{"compound": "tetragonal Cs₂CaCl₂I₂", "space_group": "I4/mmm, No. 139", "system": "selenium on the iodine site, 1 in 10", "method": "TM", "remark": "doubtful: it includes the strain energy of another functional's geometry", "substitution energy [eV]": 2.57}
{"compound": "Ni4AgIn", "space_group": "F-43m", "system": "Fe substituting for Ni, 1 in 16", "method": "PET-OMat-S (machine-learned potential)", "substitution energy [eV]": 0.22}
{"compound": "half-Heusler NbCoGe", "system": "zirconium on the niobium site, 1 in 8", "method": "r2SCAN", "substitution energy [eV]": 0.14}
{"compound": "monoclinic HfAsO₄F", "space_group": "C2/m, No. 12", "system": "nitrogen on the oxygen site (site 1 of 3), 1 in 16", "method": "PBEsol", "substitution energy [eV]": 4.82}